crystal  symmetry  case  theory  formation enthalpy [eV]
SiC  No. 38  neutral Si_C (next to 2 C), 48-site supercell, μ_C at the C-rich limit  PET-OMat-S (machine-learned potential)  -0.5
Sr2N2Cl  No. 15  neutral V_N, relative to the pure elements, supercell of 30 atoms  r²SCAN  0.5